Computed values

At the GGA-PBEsol level, a (110) film of Cu4Al (about 12 Å thick ({210} on the underlying cubic axes), with Pt for the outermost Cu) shows a mean nearest-neighbor separation of 2.500 Å, a geometric thickness (center to center of the outermost atoms) of 11.26 Å and a nearest-neighbour separation between a substitutional atom and the host film of 2.460 Å.
At the r²SCAN level, the TiCo(001) surface (space group Cmcm, no. 63) (film 6.0 angstroms in thickness) shows a mean nearest-neighbor separation of 2.414 Å, a vertical distance between the film's topmost and bottommost nuclei of 4.184 Å and a closest atom–atom distance of 2.381 Å.
At the HSE level, the (100) surface of CsRbBr2F2 (space group I4mm) (6.2 Å film) shows a mean nearest-neighbor separation of 2.475 Å, a vertical distance between the film's topmost and bottommost nuclei of 4.964 Å and a closest atom–atom distance of 2.331 Å.
According to GGA-PBEsol, the (10-11) surface of CoCu (space group R-3m) (8.5 Å film) has a mean nearest-neighbor separation of 2.413 Å, a vertical distance between the film's topmost and bottommost nuclei of 7.915 Å and a closest atom–atom distance of 2.363 Å.
According to r²SCAN, the Pt₂B(010) surface (space group Pnnm, no. 58) (film 8.4 angstroms in thickness) has a mean nearest-neighbor separation of 2.118 Å, a vertical distance between the film's topmost and bottommost nuclei of 7.217 Å and a closest atom–atom distance of 2.079 Å.
At the GGA-PBEsol level, the BaSn₂Te₃(10-10) surface (space group P-3m1, no. 164) (film 15.9 angstroms in thickness) shows a mean nearest-neighbor separation of 3.042 Å, a vertical distance between the film's topmost and bottommost nuclei of 14.64 Å and a closest atom–atom distance of 2.831 Å.
At the r²SCAN level, the Cd₄FeOSe₄(100) surface (space group I-4, no. 82) (film 18.1 angstroms in thickness) shows a mean nearest-neighbor separation of 2.323 Å, a vertical distance between the film's topmost and bottommost nuclei of 17.84 Å and a closest atom–atom distance of 2.059 Å.
At the r²SCAN level, the Sc₄Rh₅In(110) surface (space group P4/mmm, no. 123) (film 6.8 angstroms in thickness) shows a mean nearest-neighbor separation of 2.702 Å, a vertical distance between the film's topmost and bottommost nuclei of 5.113 Å and a closest atom–atom distance of 2.634 Å.
At the r²SCAN level, the (11-20) surface of GeSi6C (space group R3m) (9.2 Å film) shows a mean nearest-neighbor separation of 2.169 Å, a vertical distance between the film's topmost and bottommost nuclei of 8.331 Å and a closest atom–atom distance of 1.787 Å.
According to r²SCAN, the Y₃Pt₂Ga₄(110) surface (space group C2/m, no. 12) (film 7.9 angstroms in thickness) has a mean nearest-neighbor separation of 2.666 Å, a vertical distance between the film's topmost and bottommost nuclei of 6.050 Å and a closest atom–atom distance of 2.531 Å.
At the r²SCAN level, the bct tin(101) surface (space group I4/mmm, no. 139) (film 7.7 angstroms in thickness) shows a mean nearest-neighbor separation of 3.073 Å, a vertical distance between the film's topmost and bottommost nuclei of 4.756 Å and a closest atom–atom distance of 3.073 Å.
At the GGA-PBEsol level, a (0001) slab of Ir₃Rh (thickness of about 11 Å, with substitution of the outermost Ir by Cu) shows a mean nearest-neighbor separation of 2.632 Å, a geometric thickness (center to center of the outermost atoms) of 8.628 Å and a nearest-neighbour separation between a substitutional atom and the host film of 2.619 Å.
At the r²SCAN level, the NbPtAu(010) surface (space group Cmcm, no. 63) (film 14.9 angstroms in thickness) shows a mean nearest-neighbor separation of 2.802 Å, a vertical distance between the film's topmost and bottommost nuclei of 13.23 Å and a closest atom–atom distance of 2.775 Å.
At the r²SCAN level, the Sr₂P(11-20) surface (space group R-3m, no. 166) (film 8.9 angstroms in thickness) shows a mean nearest-neighbor separation of 2.893 Å, a vertical distance between the film's topmost and bottommost nuclei of 6.466 Å and a closest atom–atom distance of 2.836 Å.
At the HSE level, the CaTlSbCl₆(11-20) surface (space group P312, no. 149) (film 14.0 angstroms in thickness) shows a mean nearest-neighbor separation of 2.645 Å, a vertical distance between the film's topmost and bottommost nuclei of 13.15 Å and a closest atom–atom distance of 2.428 Å.
At the GGA-PBEsol level, a (001) slab of Fe₅Ni₆Ge (about 10 Å thick, orientation given in the ordered crystal's axes, with manganese in place of the outermost iron) shows a mean nearest-neighbor separation of 2.444 Å, a geometric thickness (center to center of the outermost atoms) of 9.247 Å and a nearest-neighbour separation between a substitutional atom and the host film of 2.497 Å.
At the GGA-PBEsol level, the CeTeCl(100) surface (space group P4/nmm, no. 129) (film 6.6 angstroms in thickness) shows a mean nearest-neighbor separation of 2.929 Å, a vertical distance between the film's topmost and bottommost nuclei of 7.076 Å and a closest atom–atom distance of 2.760 Å.
At the r²SCAN level, the YNi₄GaAl₂(10-10) surface (space group R-3m, no. 166) (film 3.5 angstroms in thickness) shows a mean nearest-neighbor separation of 2.365 Å, a vertical distance between the film's topmost and bottommost nuclei of 3.387 Å and a closest atom–atom distance of 2.213 Å.
At the HSE level, the Ni₂PtF₈(001) surface (space group C2/m, no. 12) (film 12.5 angstroms in thickness) (remark: not the ground state) shows a mean nearest-neighbor separation of 1.942 Å, a vertical distance between the film's topmost and bottommost nuclei of 10.97 Å and a closest atom–atom distance of 1.895 Å.
According to r²SCAN, the (100) surface of Mg2Au2Ag (space group P4/mbm) (11.2 Å film) has a mean nearest-neighbor separation of 2.737 Å, a vertical distance between the film's topmost and bottommost nuclei of 9.596 Å and a closest atom–atom distance of 2.677 Å.
At the r²SCAN level, the Mg₅Rh₆Bi(010) surface (space group Cmmm, no. 65) (film 19.8 angstroms in thickness) shows a mean nearest-neighbor separation of 2.673 Å, a vertical distance between the film's topmost and bottommost nuclei of 18.04 Å and a closest atom–atom distance of 2.621 Å.
According to GGA-PBEsol, a (11-20) slab of gadolinia (thickness of about 7 Å, with substitution of the outermost Gd by Ga) has a mean nearest-neighbor separation of 1.919 Å, a geometric thickness (center to center of the outermost atoms) of 5.569 Å and a nearest-neighbour separation between a substitutional atom and the host film of 1.815 Å.
At the HSE level, the (110) surface of BeZnS2 (space group I-42d) (7.2 Å film) shows a mean nearest-neighbor separation of 2.111 Å, a vertical distance between the film's topmost and bottommost nuclei of 5.941 Å and a closest atom–atom distance of 2.010 Å.
According to r²SCAN, the FePdNi₃(100) surface (space group P-1, no. 2) (film 8.2 angstroms in thickness) has a mean nearest-neighbor separation of 2.414 Å, a vertical distance between the film's topmost and bottommost nuclei of 7.308 Å and a closest atom–atom distance of 2.348 Å.
At the r²SCAN level, the (311) surface of L12 Fe3Pt (space group Pm-3m) (4.4 Å film) shows a mean nearest-neighbor separation of 2.490 Å, a vertical distance between the film's topmost and bottommost nuclei of 3.564 Å and a closest atom–atom distance of 2.463 Å.
At the r²SCAN level, the Ta₈Ir(110) surface (space group I4/mmm, no. 139) (film 6.8 angstroms in thickness) shows a mean nearest-neighbor separation of 2.780 Å, a vertical distance between the film's topmost and bottommost nuclei of 4.492 Å and a closest atom–atom distance of 2.753 Å.
According to r²SCAN, the Ti₂Ta₂NbRu₅(110) surface (space group P4/mmm, no. 123) (film 8.6 angstroms in thickness) has a mean nearest-neighbor separation of 2.599 Å, a vertical distance between the film's topmost and bottommost nuclei of 6.711 Å and a closest atom–atom distance of 2.505 Å.
At the GGA-PBEsol level, the ordered FeGe₀.₅Si₀.₅(110) surface (space group P4/mmm, no. 123) (film 7.9 angstroms in thickness) shows a mean nearest-neighbor separation of 2.364 Å, a vertical distance between the film's topmost and bottommost nuclei of 6.478 Å and a closest atom–atom distance of 2.333 Å.
At the r²SCAN level, the (10-10) surface of Zr2N (space group P-3m1) (5.6 Å film) shows a mean nearest-neighbor separation of 2.182 Å, a vertical distance between the film's topmost and bottommost nuclei of 4.186 Å and a closest atom–atom distance of 2.115 Å.
At the r²SCAN level, the Sc₅Co₄Ga(110) surface (space group P4/mmm, no. 123) (film 8.8 angstroms in thickness) shows a mean nearest-neighbor separation of 2.662 Å, a vertical distance between the film's topmost and bottommost nuclei of 6.992 Å and a closest atom–atom distance of 2.565 Å.
At the r²SCAN level, the Cd₂HgSe₂Te(11-20) surface (space group P3m1, no. 156) (film 8.8 angstroms in thickness) shows a mean nearest-neighbor separation of 2.644 Å, a vertical distance between the film's topmost and bottommost nuclei of 7.663 Å and a closest atom–atom distance of 2.597 Å.
At the r2SCAN+D3(BJ) level, an isolated sheet of WVS₄ (space group Pmma, no. 51) (thickness 1 layer) shows a mean nearest-neighbor separation of 2.362 Å, a geometric thickness (center to center of the outermost atoms) of 3.023 Å, an a-axis lattice constant of 3.174 Å and a b lattice parameter of 5.513 Å.